bare TiN(100) versus amorphous SiO2 with 4.1 OH per nm², initial uptake of (2,4-dimethylpentadienyl)(ethylcyclopentadienyl)ruthenium after the inhibitor ethanol (100 Pa; a full layer wherever it stays), precursor at 10 Pa by transition-state theory on optB88-vdW//r2SCAN+rVV10 (no better than guessing on published processes) (remark: r2SCAN+rVV10 missed its lab check on sticking probabilities; first steps on ideal surfaces, not a film's selectivity; one patch of a glass that a learned potential made; the limits are for a further step that takes 1 s or no time; the slab has a lower form; this approach missed its lab check on selectivity; uptake on SiO2 is rough; uptake on TiN(100) is rough) -> lower bound of log10 of the TiN(100)-to-SiO$_{2}$ uptake-rate ratio at 150 °C -73.7, log10(r_TiN(100)/r_SiO$_{2}$) upper bound (150 °C) -69.4